Simulation summary

crystal	symmetry	system	theory	remark	result
the gas-phase ligand exchange MoBr4 + Al(CH3)2Cl → MoBr3Cl + Al(CH3)2Br	-	-	ωB97X-D3(BJ)	-	reaction entropy ΔSr (298 K, 1 bar) 14.1 J/(mol K); ZPE correction to ΔH_rxn 0.2 kJ/mol
CsCl-type IrAl(110) capped with a thin melt-quenched SiO2 layer	-	surface cell of 101 Å², layer of 38 atoms/nm², ensemble average over 2 samples	r²SCAN + Boltzmann transport	this method missed its lab check on pure metals; a learned potential made the layer; a wider cell would probably scatter more	diffuse scattering fraction 1 - p (0 for specular scattering) 0.438; surface-scattering contribution to the resistivity–thickness product per surface, thick-film limit, averaged over current directions 19.01 μΩ cm nm; resistivity size-effect coefficient per surface, Δρ × t, thick-film limit, transport along [001] 14.28 μΩ cm nm; resistivity size-effect coefficient per surface, Δρ × t, thick-film limit, transport along [1-10] 23.57 μΩ cm nm
Ge–H bond scission by OH⁻(aq) in the SiGe model cluster GeH(SiH3)F–H	-	1 M etchant, 3 more waters treated explicitly, associative channel	DLPNO-CCSD(T)/CBS//B3LYP-D4 plus ωB97M-V/SMD solvation	this method missed its lab check; no saddle was found, so a constrained structure stands in for it; in ωB97M-V/SMD it lies below a neighboring minimum, so is no barrier from that side	relative free energy of TS2 at 25 °C (Ge-H cleavage, separated reactants taken as zero) 96.5 kJ/mol
tetragonal (P42/nmc) HfO2 with Al on 6.25% of the cation sites and compensating vacancies on 1.56% of the O sites	-	stress-free, one quasi-random Hf30Al2O63 cell	PBEsol	not checked against measurements; the tetragonal cell is distorted, and is tetragonal only on average	smallest pseudocubic lattice constant 5.048 Å; median of the three pseudocubic lattice parameters 5.050 Å; largest of the three pseudocubic cell lengths 5.158 Å
In-Ga-Zn oxide (amorphous, 3:1:1 metal atomic ratio)	-	O atom (neighbours Ga at 1.87 Å (which has 5 O), In at 2.13 Å (5 O), In at 2.16 Å (6 O), In at 2.51 Å (6 O)), quenched, defect-free, sample ID 2, 1 eV broadening applied, energy calibrant: measured ZnO peak	LAK with a full core hole on r²SCAN geometries	not checked against measurements; a learned potential made the glass	σ_peak (O K-edge absorption, 1st of 3 peaks) 1.06 Mb; maximum cross-section σ_max of O K-edge absorption peak 2 of 3 0.68 Mb; O K-edge XANES peak cross-section (peak 3 of 3) 0.36 Mb
the gas-phase oxidative addition Mo(CO)5 + H2O → MoH(OH)(CO)5	-	-	PBE0-D3(BJ)//ωB97X-D3(BJ)	the same calculation in ωB97M-V missed its lab check on activation energies	ΔH‡ (298 K, singlet path, vs. separated reactants) 110.8 kJ/mol
In-Ga-Zn oxide (amorphous, 1:1:4 metal atomic ratio)	-	Zn atom (bonded to 4 O; 2.86 Å from the defect) at an O vacancy holding one H (charge -1; as H on metal; the missing O was bonded to 4 Zn; nearest metals Zn at 1.5 Å, Zn at 1.7 Å, In at 2.1 Å, Zn at 2.7 Å and Zn at 3.3 Å)	HSE06 on r²SCAN geometries	such values missed their lab check; a learned potential made the glass; it may ionize in a larger cell; metals trap two of the electrons, and in HSE06 such forms are almost never as stable as charge +1; the sign means little, as η is near 1	⁶⁷Zn quadrupole coupling C_Q (eQV_zz/h) 24.4 MHz
reaction Rh(Me-amd)(CO)2* + H* → Rh(CO)2* + HMe-amd* on Si-terminated MnP-type RhSi(011) (axes b < a < c)	-	HMe-amd: N,N'-dimethylacetamidine, Me-amd: N,N'-dimethylacetamidinate	harmonic transition-state theory on RPBE//rev-vdW-DF2	-	log₁₀(k1/s⁻¹), forward step, per site with θ = 1 for each adsorbed reactant, T = 200 °C 7.5; log₁₀(k1/s⁻¹), forward step, per site with θ = 1 for each adsorbed reactant, T = 300 °C 8.4; log₁₀(k1/s⁻¹), forward step, per site with θ = 1 for each adsorbed reactant, T = 400 °C 9.1; log10 of the reverse rate constant in s⁻¹ at 300 °C, per site at unit coverages -0.1
TiO2 (anatase, 8 f.u.) with Sc on 2 of the Ti sites and 2 Li in interstitial positions	-	lowest-energy config. found, stress σ = 0	PBEsol	the same calculation in r2SCAN+rVV10 missed its lab check; these methods wrongly put other TiO2 phases below rutile	E − E_rutile -61.7 meV per formula unit
β-Si3N4(0001) functionalized with NH2 at 6.0/nm² and NH at 6.0/nm²	-	band of the bend of CH bonded to two C and Hf (the 4th highest in wavenumber of 5 such; 5 modes per cell) at the reacting site after the step N-H* + Hf(MeCp)2Me(OMe) → N-Hf(MeCp)2(OMe)* + CH4, 1.5 nm² surface cell	PBEsol	not checked against measurements; the product may have lower forms; rough, from few k-points	IIR per cell (in-plane, x + y) 49 km/mol
V_O near the a-SiO2/a-InGaZnO4 interface, model 2	-	2.1 Å into the amorphous InGaZnO4 from interface 2, total charge +1, reaction: H in the O vacancy → the vacancy + H on a nearby anion	r2SCAN	one path at one site in one model; an end point may not be fully relaxed; may include a change elsewhere in the stack; the reactants have a lower arrangement; the end differs between HSE06 and r2SCAN; not checked against measurements	reaction energy ΔEr (EFS − EIS) 0.39 eV
amorphous Al2O3 surface bearing 7.2 OH groups per nm²	-	reaction [C2H3O2]* + MoO2Br2 → Br* + [C2H3O2]MoO2Br* at a full inhibitor layer of acetic acid (bound by AcOH + OH* → C2H3O2* + H2O; 5.4 per nm²), surface cell area 1.11 nm²	rev-vdW-DF2//r²SCAN+rVV10	not checked against measurements; a chelated product may be lower; includes a rearrangement of the surface; one patch of a glass that a learned potential made; other bonds change too; the reference layer relaxed to a lower form; the slab has a lower form	final-state energy with products adsorbed, relative to reactants at infinite separation 0.49 eV
amorphous-phase InGaZnO4	-	O atom (bonded to 2 Ga and 1 Zn; 2.46 Å from the defect) at interstitial H (charge -1; as H on metal; nearest metals Zn at 1.6 Å, Ga at 1.9 Å, Zn at 2.7 Å, Zn at 3.0 Å and Zn at 3.6 Å)	HSE06 on r²SCAN geometries	such values missed their lab check; a learned potential made the glass; usually not the lowest form at this charge	¹⁷O quadrupolar coupling constant C_Q 3.48 MHz
surface reaction SiH3OCH(CH2N(CH3)2)(CH3)(ads) → dmap(ads) + SiH3(ads) on NiSi2(111) (Si termination)	-	dmap: 1-dimethylamino-2-propoxide	harmonic transition-state theory on RPBE//rev-vdW-DF2	it probably has a faster way to split; the reactant is unbound in this method, so this means little	log10 k_fwd (s⁻¹) at 200 °C 3.7; log10 k_fwd (s⁻¹) at 300 °C 5.1; log10 k_fwd (s⁻¹) at 400 °C 6.1
SiH_ads → H_ads + Si_ads on the (111) surface of copper	-	-	optB88-vdW//rev-vdW-DF2	the same calculation in rev-vdW-DF2 missed its lab check	activation barrier relative to the adsorbed reactant 0.49 eV
single gas-phase pair of neutral Br and Tc atoms	-	head-on impact, CM-frame energies, lowest electronic state obtained	scalar-relativistic Hartree-Fock	not checked against measurements	r_min at 1 eV 1.962 Å; r_min at 3 eV 1.869 Å; r_min at 10 eV 1.673 Å; r_min at 30 eV 1.433 Å; r_min at 100 eV 1.146 Å; r_min at 300 eV 0.892 Å
WOF4 adsorbed on the W(110) surface	-	-	detailed balance with unit sticking on rev-vdW-DF2	this method missed its lab check on binding energies	log10(k_des/s⁻¹) at 200 °C -12.5; log10(k_des/s⁻¹) at 300 °C -7.3; log10(k_des/s⁻¹) at 400 °C -3.7
substitutional Cu at a top-layer Al site of the Al/Co-terminated CoAl(110) surface	-	-	rev-vdW-DF2	this method missed its lab check on pure metals	Cu_Al defect formation energy with chemical potentials from solid Cu and solid Al 1.77 eV; impurity segregation energy, E(this site) − E(same site type 4.1 Å deep) -0.03 eV
gas-phase reaction W(NH2)5 → W(NH2)4 + NH2	-	-	ωB97M(2)//PBE0-D3(BJ)	not checked against measurements; a ground state's spin is unsure	ΔH_diss(298 K) of the bond 335.3 kJ/mol
free-standing cubic (P-43m) HfO2(111) slab with 5 cation layers	-	at +3% biaxial strain, bare, held to its symmetry	r²SCAN+rVV10	not checked against measurements	xx component of the bulk stress tensor at equal strain (x along the 7.38 Å in-plane cell vector, positive for tension) 8.18 GPa; in-plane stress perpendicular to the 7.38 Å cell edge in the bulk crystal at the same strain (tensile positive) 8.18 GPa; absolute off-diagonal in-plane stress σxy of the equally strained bulk crystal (x ∥ 7.38 Å lattice vector) 0.00 GPa
single gas-phase pair of neutral S and Sr atoms	-	lowest-energy electronic solution found, interaction potential in units of the bare nucleus–nucleus Coulomb energy	scalar-relativistic r²SCAN	not checked against measurements	screening function at r = 1.8 Å 0.000409; screening function at r = 2 Å -0.000428; screening function at r = 2.2 Å -0.000893
amorphous Ga-Zn mixed oxide with a molar Ga-to-Zn ratio of 5:1	-	Ga atom (bonded to 5 O at 1.85 to 2.13 Å), quenched sample no. 1, free of defects	r2SCAN	such values missed their lab check; a learned potential made the glass	⁷¹Ga C_Q 12.8 MHz; quadrupolar asymmetry parameter ηQ 0.66
the reaction MoO2Br2* → MoO2Br* + Br* on Mo(110) precovered with 10.7 H per nm²	-	1.12 nm² cell	harmonic transition-state theory on r²SCAN+rVV10//rev-vdW-DF2	the same calculation in rev-vdW-DF2 missed its lab check on clean surfaces' barriers; it may split as it lands; the layer rearranges into a higher form than its reference, and a lower one may exist; may be too fast, as any rise to the separated fragments isn't counted	log10 k_fwd (s⁻¹) at 200 °C 10.4; log10 k_fwd (s⁻¹) at 300 °C 10.9; log10 k_fwd (s⁻¹) at 400 °C 11.1
the reaction CH3CCHCCH3* → CH3CCHCCH2* + H* on Al/Rh-terminated RhAl(110)	-	-	harmonic transition-state theory on optB88-vdW//rev-vdW-DF2	the same calculation in rev-vdW-DF2 missed its lab check on barriers	log10 k_fwd (s⁻¹) at 200 °C 8.2; log10 k_fwd (s⁻¹) at 300 °C 8.7; log10 k_fwd (s⁻¹) at 400 °C 9.1; log10 of the reverse rate constant in s⁻¹ at 300 °C, per site at unit coverages 7.5
bare Ru(0001) surface	-	reaction C5H7O2* + H2 → Hacac + H* at a full inhibitor layer of acetylacetone (enol) (bound by Hacac → C5H7O2* + ½ H2; 2.5 per nm²), 1.57 nm² slab cell, gas phase at 10 Pa	transition-state theory on optB88-vdW//r²SCAN+rVV10	r2SCAN+rVV10 missed its lab check on layers' densities and losses; the adsorbed molecule has a nearly broken bond; the loss may only thin the layer; with estimated vibrations	log₁₀ of the net reaction rate per surface site (s⁻¹) at 150 °C, side reactions ignored -7.5; log₁₀ of the net reaction rate per surface site (s⁻¹) at 250 °C, side reactions ignored -4.1; log₁₀ of the net reaction rate per surface site (s⁻¹) at 350 °C, side reactions ignored -1.9; log₁₀ of the net reaction rate per surface site (s⁻¹) at 450 °C, side reactions ignored -0.2
Si2N2O	Cmc21, orthorhombic	oxygen-nitrogen pair (O_N–N_O), in the q = 0 charge state	r2SCAN	-	Bader charge of one O atom 2.6 Å from the defect center -1.64 e; Bader charge of one Si atom 2.7 Å from the defect center 3.09 e; Bader charge of one N atom 2.8 Å from the defect center -2.30 e; Bader charge of one Si atom 3.0 Å from the defect center 3.14 e; Bader charge of one N atom 3.2 Å from the defect center -2.31 e; Bader charge of one N atom 3.5 Å from the defect center -2.30 e
otherwise H-terminated Si(001)-2×1	-	band of the symmetric Si-H stretch of SiH3 bonded to Ge (one mode per cell) at the reacting site after the step SiH4(g) → SiH3* + H* (at the two atoms of one dimer (bare Ge and bare Ge)), 2.4 nm² surface cell	r²SCAN+rVV10	not checked against measurements; this method's intensities are noisy on Si and Ge, and weak ones by twofold or more; the product may have lower forms	IR band intensity per simulation cell (electric field along the surface normal) 31 km/mol
V_O + 2 H near the a-Al2O3/a-SiO2 interface	-	depth in a-Al2O3 = 0.6 Å, relative to interface 1	HSE06	one site in one model; a metastable level; includes a wider rearrangement of the stack; this method missed its lab check	+2/+1 CTL referenced to the VBM of amorphous Al2O3 4.83 eV; +1/0 CTL referenced to the VBM of amorphous Al2O3 1.38 eV
single Sc atom on free-standing ML 1H-NbS2 with one empty S column	-	adatom binding site, substrate supercell of 46 atoms	rev-vdW-DF2	-	work function on the side with the atom 5.31 eV
Ir	Fm-3m	in uniaxial strain normal to (100), lateral lattice held	r2SCAN	-	P-wave modulus M at small strain 634 GPa
ScCl3* + Al* → ScCl2* + AlCl* on the Al/Sc-terminated Al3Sc(111) surface	-	-	harmonic transition-state theory on r²SCAN+rVV10//rev-vdW-DF2	the same calculation in rev-vdW-DF2 missed its lab check on barriers	log₁₀(k1/s⁻¹), forward step, per site with θ = 1 for each adsorbed reactant, T = 200 °C 2.7; log₁₀(k1/s⁻¹), forward step, per site with θ = 1 for each adsorbed reactant, T = 300 °C 4.5; log₁₀(k1/s⁻¹), forward step, per site with θ = 1 for each adsorbed reactant, T = 400 °C 5.7; log10 of the reverse rate constant in s⁻¹ at 300 °C, per site at unit coverages 9.9
amorphous In-Ga-Zn oxide (In:Ga:Zn = 1:3:6)	-	O atom (bonded to 1 Ga and 2 Zn at 1.86 to 1.96 Å), defect-free, quenched sample 4	r²SCAN with semicore states	such values missed their lab check; a learned potential made the glass	¹⁷O quadrupolar coupling constant C_Q 4.08 MHz